{"compound": "BeCd3S2Se2", "space_group": "P3m1", "method": "revPBE", "mh* (harmonic average over directions) [m₀]": 0.381}
{"compound": "monoclinic SnSi2O6", "space_group": "C2", "system": "-0.8% biaxial strain in the (001) plane", "method": "GGA-PBEsol", "remark": "doubtful", "mh* (harmonic average over directions) [m₀]": 3.071}
{"compound": "tetragonal ordered Hf0.5Zr0.5O2", "space_group": "P4/mmm", "method": "mBJ", "remark": "doubtful", "mh* (harmonic average over directions) [m₀]": 0.758}
{"compound": "trigonal Mg3HgS2Se2", "space_group": "P3m1", "method": "GGA-PBEsol", "mh* (harmonic average over directions) [m₀]": 0.365, "VRH shear modulus G [GPa]": 15.72, "Young's modulus (Voigt–Reuss–Hill average) [GPa]": 42.91, "elastic stiffness coefficient c11 [GPa]": 77.08, "elastic stiffness coefficient c12 [GPa]": 46.40}
{"compound": "monoclinic cadmium zinc niobium sulfide CdZnNb2S7", "space_group": "C2", "system": "-0.75% biaxial strain in the (001) plane", "method": "optB88-vdW", "mh* (harmonic average over directions) [m₀]": 0.504}
{"compound": "orthorhombic GaCuAsCl", "space_group": "I212121", "system": "at 8 GPa", "method": "PBE+D3(BJ)", "mh* (harmonic average over directions) [m₀]": 0.426}
{"compound": "monoclinic BiAlScLaO6", "space_group": "Pm", "method": "LDA", "mh* (harmonic average over directions) [m₀]": 2.460}
{"compound": "cubic iron lead tantalum oxide FePb2TaO6", "space_group": "Fm-3m", "system": "on the lattice of ScPb2TaO6", "method": "GGA-PBE", "remark": "doubtful", "mh* (harmonic average over directions) [m₀]": 0.710}
{"compound": "trigonal In6P5As", "space_group": "P3m1", "method": "GGA-PBEsol", "remark": "doubtful: the gap is so narrow that the bands may be inverted", "mh* (harmonic average over directions) [m₀]": 0.083}
{"compound": "thiogallate-type Al2CdS4", "system": "-1.2% biaxial strain in the (110) plane", "method": "GGA-PBEsol", "remark": "doubtful", "mh* (harmonic average over directions) [m₀]": 0.634}
{"compound": "trigonal ordered Ga0.875Al0.125P", "space_group": "P3m1", "system": "-3% biaxial strain in the (0001) plane, other dimensions held", "method": "GGA-PBEsol", "mh* (harmonic average over directions) [m₀]": 0.300, "strain energy per atom [meV per atom]": 26.72, "mean biaxial stress (tension positive) [GPa]": -7.359}
{"compound": "hexagonal yttrium chloride YCl3", "space_group": "P63/m", "system": "at 2 GPa", "method": "GGA-PBEsol", "remark": "doubtful", "mh* (harmonic average over directions) [m₀]": 1.093}
{"compound": "LuYAl2O6", "space_group": "Imm2", "method": "r²SCAN", "remark": "doubtful", "mh* (harmonic average over directions) [m₀]": 1.072}
{"compound": "triclinic copper manganese oxide CuMnO2", "space_group": "P-1", "method": "LDA+U", "remark": "doubtful", "mh* (harmonic average over directions) [m₀]": 2.282}
{"compound": "orthorhombic strontium lead hafnium oxide SrPbHf2O6", "space_group": "Pmm2", "system": "on the lattice of BaPbHf2O6", "method": "GGA-PBE", "remark": "doubtful", "mh* (harmonic average over directions) [m₀]": 1.769}
{"compound": "monoclinic scandium tantalum oxide ScTaO4", "space_group": "P21/c", "method": "r²SCAN+rVV10", "mh* (harmonic average over directions) [m₀]": 1.408}
{"compound": "cubic sodium tungsten oxide Na2WO4", "space_group": "Fd-3m", "system": "-4.5% uniaxial strain along [111]", "method": "r²SCAN", "remark": "doubtful", "mh* (harmonic average over directions) [m₀]": 4.232}
{"compound": "spinel CdAl2O4", "space_group": "Fd-3m", "method": "GGA-PBEsol", "remark": "doubtful", "mh* (harmonic average over directions) [m₀]": 0.714}
{"compound": "Y2ScAlN4", "space_group": "Cm", "method": "GGA-PBEsol", "mh* (harmonic average over directions) [m₀]": 0.610, "VRH shear modulus G [GPa]": 102.2, "Young's modulus (Voigt–Reuss–Hill average) [GPa]": 256.0, "Poisson's ratio νH in the Hill approximation": 0.253, "polycrystalline longitudinal sound velocity [km s⁻¹]": 7.737}
{"compound": "rhombohedral ordered Ge0.1Si0.9", "space_group": "R3m", "method": "GFN1-xTB (tight binding)", "mh* (harmonic average over directions) [m₀]": 0.288, "VRH shear modulus G [GPa]": 45.38, "Young's modulus (Voigt–Reuss–Hill average) [GPa]": 115.2, "elastic stiffness coefficient c11 [GPa]": 150.7, "elastic stiffness coefficient c12 [GPa]": 53.43}
{"compound": "CaC2-type BaO2", "system": "+3% uniaxial strain along [110], other dimensions held", "method": "GGA-PBEsol", "remark": "doubtful", "mh* (harmonic average over directions) [m₀]": 2.918, "strain energy per atom [meV per atom]": 5.970}
{"compound": "monoclinic ScYSi2O7", "space_group": "C2/c", "system": "C2 order with 33% unlike pairs", "method": "GGA-PBE", "remark": "doubtful", "mh* (harmonic average over directions) [m₀]": 3.106}
{"compound": "SnIn2ZrO6", "space_group": "R32", "method": "GGA-PBE", "mh* (harmonic average over directions) [m₀]": 1.858}
{"compound": "trigonal gallium aluminum nitride Ga2AlN3", "space_group": "P3m1", "method": "GLLB-SC", "mh* (harmonic average over directions) [m₀]": 0.651}
{"compound": "La2GaInO6", "space_group": "P4/mmm", "method": "GGA-PBE", "remark": "doubtful", "mh* (harmonic average over directions) [m₀]": 0.615}
{"compound": "trigonal copper scandium gallium oxide Cu2ScGaO4", "space_group": "P-3m1", "method": "LDA", "mh* (harmonic average over directions) [m₀]": 1.237}
{"compound": "monoclinic gallium aluminum nitride GaAl2N3", "space_group": "Pm", "system": "+1% uniaxial strain along [010]", "method": "GGA-PBE", "mh* (harmonic average over directions) [m₀]": 0.622, "strain energy per atom [meV per atom]": 0.967, "uniaxial stress (tension positive) [GPa]": 2.885}
{"compound": "CsLuS2", "space_group": "R-3m", "method": "revTPSS", "mh* (harmonic average over directions) [m₀]": 0.476}
{"compound": "SnSi3O8", "space_group": "Cmmm", "system": "-1% biaxial strain in the (001) plane", "method": "GGA-PBE", "mh* (harmonic average over directions) [m₀]": 1.367, "strain energy per atom [meV per atom]": 2.602, "mean biaxial stress (tension positive) [GPa]": -4.239}
{"compound": "monoclinic ordered In0.75Al0.25N", "space_group": "Pm", "method": "mBJ", "mh* (harmonic average over directions) [m₀]": 0.487}
{"compound": "trigonal scandium indium aluminum oxide ScInAl2O6", "space_group": "P-3m1", "method": "GGA-PBEsol", "mh* (harmonic average over directions) [m₀]": 1.553, "VRH shear modulus G [GPa]": 97.21, "Young's modulus (Voigt–Reuss–Hill average) [GPa]": 251.2, "elastic stiffness coefficient c11 [GPa]": 311.6, "elastic stiffness coefficient c12 [GPa]": 150.3}
{"compound": "orthorhombic ordered Hf0.25Zr0.75O2", "space_group": "Amm2", "system": "+1% biaxial strain in the (010) plane", "method": "GGA-PBE", "mh* (harmonic average over directions) [m₀]": 1.226}